DFT results

compound  space group  case  theory  result
GaAlNP  P3m1  -  PET-OMAD-S+D3(BJ) (machine-learned potential)  formation energy per atom -0.55 eV/atom
In2GaAlO6  P1  neutral In vacancy (6-fold site), 30-atom cell  PBEsol  average displacement of first-nearest-neighbor atoms away from the defect site 0.155 angstrom; maximum atomic displacement in the host lattice 0.384 angstrom